Computed values

diamond-cubic Ge, germanium vacancy adjacent to the hydrogen interstitial, at the measured lattice, charge -1, atom: Ge with 3 Ge at 2.48 to 2.51 Å, 2.0 Å from the defect
functional: DFT (r2SCAN)
remark: the ground state's spin is unsure
ground-state q_Bader(Ge): 0.04 e
defect-induced change in the Bader charge on germanium: 0.04 e

bare rutile GeO2(110), surface Ge atom (bonded to 6 O; 1.1 Å below the surface's top heavy atom; one of 6 alike)
functional: r²SCAN on r²SCAN+rVV10 geometries
ground-state partial charge on Ge from Bader analysis: 2.52 e
Bader charge on core-ionised Ge, counting the hole's positive charge: 2.77 e

Si0.5Ge0.5(100) with Si–OH and Ge–H on every dimer, alternating sides along the dimer row, surface Ge atom (bonded to H and 3 Si; 1.6 Å below the surface's top heavy atom)
functional: r²SCAN on r²SCAN+rVV10 geometries
remark: one random arrangement of the alloy
ground-state partial charge on Ge from Bader analysis: -0.01 e
Bader charge on core-ionised Ge, counting the hole's positive charge: -0.60 e